Simulation summary

[OFR2] Pt5Cu7 (space group P3m1): near-Fermi-level density of states (DOS, window half-width ≈ 0.4 eV) = 0.536 states/eV per atom
[DFT-r2SCAN] hafnium molybdenum nitride (Hf₂MoN₃) (space group P-6m2, #187), O-for-N substitution (site 3 of 3), site fraction 1/24: near-Fermi-level density of states (DOS, window half-width ≈ 0.4 eV) = 0.500 states/eV per atom
[rVV10] W₃VS₇Se (space group Pm, #6), neutral vanadium-on-W antisite defect (next to 4 S and 2 Se), supercell of 24 atoms: near-Fermi-level density of states (DOS, window half-width ≈ 0.4 eV) = 0.459 states/eV per atom
[HSE03] Ba-Ag-Ga compound Ba₂AgGa₃ (space group Fmmm, #69), K-for-Ba substitution (next to 2 Ag and 10 Ga), site fraction 1/8: near-Fermi-level density of states (DOS, window half-width ≈ 0.4 eV) = 0.601 states/eV per atom
[N12] Mo-Al compound MoAl₅ (space group P6₃22, #182), Ru-for-Al substitution (site 2 of 3), site fraction 1/40: near-Fermi-level density of states (DOS, window half-width ≈ 0.4 eV) = 0.278 states/eV per atom
[DFT-r2SCAN] Ta9Nb2 (space group C2/m): near-Fermi-level density of states (DOS, window half-width ≈ 0.4 eV) = 1.284 states/eV per atom
[r2SCAN-L] Si₅C (space group P-3m1, #164), neutral vacancy on the Si sublattice (site 2 of 5), supercell of 36 atoms: near-Fermi-level density of states (DOS, window half-width ≈ 0.4 eV) = 0.157 states/eV per atom
[rev-vdW-DF2] Pt-Al compound Pt₂Al₃ (space group P-3m1, #164), Ti-for-Pt substitution, site fraction 1/18: near-Fermi-level density of states (DOS, window half-width ≈ 0.4 eV) = 0.292 states/eV per atom